DFT results

When tetragonal Al₃Ru₂ (No. 139) (Os₂Al₃-type crystal, [001] tensile test, cell otherwise free to relax) is calculated with r2SCAN, the lowest phonon frequency (over a small supercell's wavevectors without the translations, negative if imaginary, at 15% tensile strain) is 0.76 THz. We ran r2SCAN on an O vacancy near the interface of SiO₂ on Si-strained Si₀.₇₅Ge₀.₂₅(110) (2.6 Å from interface 2 on the amorphous SiO₂ side, site bound to 2 Si, Fermi energy at the Si₀.₇₅Ge₀.₂₅ valence band edge, chemical potential from molecular O₂) (remark: one site in one model; not checked against measurements) and found that its formation energy (charge 0) is 5.23 eV. When the reaction N2H4* → 2 NH2* on N/Ti-terminated TiN(100) is calculated with r²SCAN+rVV10//rev-vdW-DF2 (remark: the same calculation in rev-vdW-DF2 missed its lab check), the activation barrier from the adsorbed reactant is 0.47 eV and the energy of the transition state relative to the gas-phase reactant is -0.72 eV. When the gas-phase dissociation HfCpCl → HfCl + Cp is calculated with r²SCAN-D4//ωB97X-D3(BJ) (remark: not checked against measurements; a ground state's spin is unsure), the bond dissociation energy at 0 K is 4.72 eV.